reaction Ru(tmm)* → Ru(CH2C(CH)CH2)* + H* on Al-terminated RuAl(100) precovered with 1.9 tmm per nm², 1.07 nm² cell, tmm: trimethylenemethane / rev-vdW-DF2 (remark: the barrier may be too low, as DFT didn't follow the whole path) / d_TS(C-H), breaking bond 1.40 Å / ν_imag of the transition state (magnitude, slab frozen) 690 cm-1 / net adsorbate charge at the transition state from Bader analysis -2.22 e / ZPE difference between transition state and initial state -0.18 eV
gaseous MoO2Cl(OH), name: chloro(hydroxo)dioxomolybdenum / ωB97M-V//ωB97X-D3(BJ) / Mo 4d contribution to the orbital occupied by the extra electron at the optimized anion geometry 63 % / O 2p contribution to the orbital occupied by the extra electron at the optimized anion geometry 19 % / Cl 3p contribution to the orbital occupied by the extra electron at the optimized anion geometry 7 % / weight of the relaxed anion's excess-electron orbital outside the span of the occupied free-atom shells 5 % / root-mean-square orbital radius r_rms of the excess electron (relaxed anion) 1.5 Å